DFT results

When the (010) facet of ordered ZnSe0.5Te0.5 in Cm, no. 8 (d_slab = 8.3 Å) is calculated with r2SCAN+D4, the conduction band minimum below the vacuum level is 3.42 eV.
We ran r2SCAN+D3(BJ) on a free-standing 2D crystal of tin platinum oxide SnPt2O6 in C2/m, no. 12 (2-layer-thick film) and found that its conduction band minimum below the vacuum level is 5.32 eV.
We ran DFT (PBEsol) on a thin (110)-oriented layer of zirconium(IV) oxide (ZrO2) (ca. 7 Å thick, outermost zirconium exchanged for tungsten) and found that its conduction band minimum below the vacuum level is 4.65 eV.
When the (100) surface of Ga3Al2As5 in I-4m2 (8.0 Å film) is calculated with TM, the conduction band minimum below the vacuum level is 4.09 eV.
We ran SCAN+rVV10 on the (010) surface of YbF3 in Pnma (16.9 Å film) (remark: 4f levels left out) and found that its conduction band minimum below the vacuum level is 1.66 eV.
When the (010) facet of Ga2SSeTe in Cm, no. 8 (d_slab = 9.7 Å) is calculated with DFT (PBEsol), the conduction band minimum below the vacuum level is 4.00 eV.
When a free-standing 2D crystal of β-copper monoiodide in P-3m1, no. 164 (1-layer) is calculated with rVV10, the conduction band minimum below the vacuum level is 3.07 eV. In experiments on CuI (F-43m), the electron affinity is 3 eV.
When the (100) facet of ordered InP0.8As0.2 in I-4, no. 82 (d_slab = 18.7 Å) is calculated with AM05, the conduction band minimum below the vacuum level is 3.43 eV.
We ran HSE06@PBE on the (010) surface of AgBi2S3Cl in P21/m (6.0 Å film) and found that its conduction band minimum below the vacuum level is 4.19 eV.
We ran r2SCAN meta-GGA on the Sc_{Bi} (q = 0) defect in a sheet of scandium bismuth telluride ScBiTe3 (calculated in a cell of 35 atoms) (remark: doubtful) and found that its conduction band minimum below the vacuum level is 4.63 eV.
We ran HSE06 hybrid DFT on the (100) facet of intermetallic LiSrBi in P4/nmm, no. 129 (d_slab = 4.8 Å) and found that its conduction band minimum below the vacuum level is 2.35 eV.
We ran DFT (PBEsol) on the (110) surface of NaSrAs in F-43m (15.1 Å film) and found that its conduction band minimum below the vacuum level is 2.73 eV.